Computed values

When K2ReCl3Br3 (R3m) (+4.5% shear strain between [0001] and [1-100]) is calculated with MACE-MPA-0 (machine-learned potential), the energy relative to the unstrained cell is -1.647 meV/atom and the shear stress is 0.310 GPa.
We ran CHGNet 0.3.0 (machine-learned potential) on a 2D sheet of WSSe (under an in-plane biaxial strain of +1.5%) and found that its energy relative to the unstrained cell is 5.367 meV/atom and its mean in-plane stress, positive in tension is 1.848 N/m.
We ran PET-OMat-S (machine-learned potential) on tetragonal MnMgGe (P4/nmm, No. 129) (-1.5% strain applied along the [001] axis) and found that its energy relative to the unstrained cell is 1.389 meV/atom and its uniaxial stress, positive in tension is -1.867 GPa.
We ran MEAM (force field) on orthorhombic Ni2FeMn (Pmmm, No. 47) ((100)-plane biaxial strain: +1%) and found that its energy relative to the unstrained cell is 2.117 meV/atom and its mean in-plane stress, positive in tension is 2.906 GPa.
We ran BKS (force field) on orthorhombic SiO2 (Fddd, No. 70) (+0.5% strain applied along the [100] axis) and found that its energy relative to the unstrained cell is 0.148 meV/atom and its uniaxial stress, positive in tension is 0.694 GPa.
When MgSiO3 (R3c) (-1.6% uniaxial strain along [1-100]) is calculated with MACE-MPA-0 (machine-learned potential), the energy relative to the unstrained cell is 2.640 meV/atom and the uniaxial stress, positive in tension is -6.190 GPa.
When tetragonal SnRuSr2O6 (I4/m, No. 87) (+0.8% strain applied along the [001] axis) is calculated with SevenNet-0 (machine-learned potential), the energy relative to the unstrained cell is 0.443 meV/atom and the uniaxial stress, positive in tension is 1.314 GPa.
We ran PBEsol+D3 on hexagonal GaBNP (P-6m2, No. 187) (+2.4% strain applied along the [11-20] axis) and found that its energy relative to the unstrained cell is 9.100 meV/atom and its uniaxial stress, positive in tension is 8.375 GPa.